When a Ga atom (bonded to 4 O; 3.41 Å from the defect) at interstitial H (charge +1; as a hydroxyl; nearest metals Ga at 2.4 Å, Zn at 2.5 Å, Ga at 2.7 Å, Ga at 3.4 Å and Zn at 3.5 Å) in amorphous InGaZnO4 of low density (5.24 g/cm³) is calculated with r2SCAN (remark: such values missed their lab check; a learned potential made the glass), the ⁷¹Ga C_Q is 15.2 MHz and the asymmetry ηQ of the quadrupole coupling tensor is 0.76. When a Ga atom (bonded to 5 O at 1.82 to 2.19 Å) in a-Ga₂O₃ (defect-free, quenched sample 3) is calculated with LAK on r²SCAN geometries (remark: such values missed their lab check; a learned potential made the glass; the sign means little, as η is near 1), the ⁷¹Ga C_Q is 21.8 MHz.